Simulation summary

optB88-vdW//rev-vdW-DF2 run on the reaction Cu(dmap)* → Cu(CH3N(CH3)CH2CH(CH2)O)* + H* on Al-terminated θ-CuAl2(001), dmap: 1-dimethylamino-2-propoxide (remark: the same calculation in rev-vdW-DF2 missed its lab check) finished: Ea from the adsorbed reactant = 1.66 eV
r²SCAN+rVV10 run on TiO2 (amorphous), reaction Ti-O + H2 → Ti-H + H-O of one molecule with one Ti-O bond, at one 1.82 Å bond picked for a low product, with the attacked Ti bonded to 5 O, and the leaving O to 2 Ti at an angle of 146° to the bond (remark: a learned potential made the glass; other bonds change too; reducing the cations instead may be far more favourable; the attacked bond doesn't fully break) finished: zero-point correction to ETS, with the free gas and the empty glass as reference = 0.14 eV, ZPVE contribution to the reaction energy ΔEr (w.r.t. the gas-phase reactant and guest-free glass) = 0.24 eV
ωB97M-V//PBE0-D3(BJ) run on gas-phase reaction B(allyl)Me2 → BMe2 + allyl (remark: not checked against measurements) finished: bond dissociation energy at 298 K (as an enthalpy) = 370.7 kJ mol⁻¹, Gibbs free energy of reaction at 298 K and 1 bar = 320 kJ mol⁻¹, Gibbs free energy of reaction at 500 K and 1 bar = 284 kJ mol⁻¹, Gibbs free energy of reaction at 700 K and 1 bar = 247 kJ mol⁻¹
GGA-PBEsol run on Hf0.5Zr0.5O2 in the tetragonal P42/nmc structure with Ca replacing 9.38% of the cations, charge-balanced by vacancies on 4.69% of the O sites, stress-free, one quasi-random Zr15Hf14Ca3O61 cell (remark: not checked against measurements; the tetragonal cell is distorted, and is tetragonal only on average; nearer to cubic than to tetragonal) finished: tr(ε∞)/3 = 5.14
r²SCAN+rVV10 run on bare ruthenium(0001), reaction Ru(dmpd)2 → C14H21Ru* + H* (by C-H scission; Ru(dmpd)2 = bis(2,4-dimethylpentadienyl)ruthenium) at a full inhibitor layer of acetylacetone (enol) (bound by Hacac → C5H7O2* + ½ H2; 2.5 per nm²), less one molecule per cell,, 1.57 nm² cell finished: net Bader charge of the reacting Ru atom at the TS = 0.10 e, net Bader charge of the reacting C atom at the TS = -0.32 e, net Bader charge of the reacting H atom at the TS = -0.04 e
DD-PBE0 + transition-state theory with r²SCAN prefactors run on H interstitial in amorphous Ga-Zn-O (Ga:Zn = 1:5), 150-atom sample no. 6 (remark: a learned potential made the glass; the activation energy is too high, to judge by measurements) finished: log10 of the defect diffusivity in cm²/s, charge +1, 100 °C = -20.6, log10 of the defect diffusivity in cm²/s, charge +1, 200 °C = -16.6, log10 of the defect diffusivity in cm²/s, charge +1, 300 °C = -14.0, log10 of the defect diffusivity in cm²/s, charge +1, 400 °C = -12.1
r²SCAN+rVV10 run on ZrO2 in the tetragonal P42/nmc structure with Ca replacing 3.12% of the cations, charge-balanced by vacancies on 1.56% of the O sites, clamped to the polar phase's (001) plane at +1% biaxial strain, in its own lowest orientation, one quasi-random Zr31CaO63 cell finished: effective coordination number around Ca = 6.5, average bond length of Ca = 2.339 angstrom, effective coordination number around Zr = 6.2, average bond length of Zr = 2.143 angstrom, effective coordination number around O = 3.1, average bond length of O = 2.147 angstrom
rev-vdW-DF2 run on Ta substituting for one Ni atom at a depth of 3.8 Å in Si-terminated NiSi2(111) (remark: this method missed its lab check on pure metals; a whole plane shifted sideways, so it may depend on the slab's size) finished: E_f(Ta_Ni) vs. solid Ta and FM bulk Ni = 2.65 eV